At the r2SCAN with semicore states level, an O atom (bonded to 1 In and 3 Zn at 2.01 to 2.33 Å) in a-In–Ga–Zn–O with cation ratio In:Ga:Zn = 1:3:6 (defect-free, quenched sample 4) (remark: such values missed their lab check; a learned potential made the glass) shows a nuclear quadrupole coupling constant C_Q of ¹⁷O of 4.47 MHz.

At the HSE06 on r2SCAN geometries level, an O atom (bonded to 2 In, 1 Ga and 1 Zn; 3.76 Å from the defect) at interstitial H (charge +1; as a hydroxyl; nearest metals Zn at 2.3 Å, Zn at 2.3 Å, Zn at 2.6 Å, Zn at 2.6 Å and In at 2.8 Å) in amorphous InGaZnO4 (remark: such values missed their lab check; a learned potential made the glass) shows a nuclear quadrupole coupling constant C_Q of ¹⁷O of 2.39 MHz.

According to DFT-r2SCAN, an O atom (bonded to 2 In and 1 Ga; 2.98 Å from the defect) at interstitial H (charge +1; as a hydroxyl; nearest metals Ga at 2.5 Å, In at 2.6 Å, In at 2.6 Å, In at 2.9 Å and In at 2.9 Å) in amorphous In-Ga oxide (In:Ga = 1:2) (remark: such values missed their lab check; a learned potential made the glass; includes a lasting rearrangement of the glass) has a nuclear quadrupole coupling constant C_Q of ¹⁷O of 6.04 MHz and a quadrupolar asymmetry parameter η_Q of 0.71.

At the DFT-r2SCAN level, an O atom (bonded to 4 Zn; 3.99 Å from the defect) at interstitial H (charge -1; as a hydroxyl; nearest metals Zn at 2.4 Å, Zn at 2.4 Å, Zn at 2.6 Å, Zn at 2.6 Å and Zn at 3.3 Å) in Ga-Zn-O in the amorphous phase (Ga:Zn at. ratio 1:5) (remark: such values missed their lab check; a learned potential made the glass; it may ionize in a larger cell; metals trap two of the electrons, and in HSE06 such forms are almost never as stable as charge +1; includes a lasting rearrangement of the glass) shows a nuclear quadrupole coupling constant C_Q of ¹⁷O of 2.87 MHz and a quadrupolar asymmetry parameter η_Q of 0.49.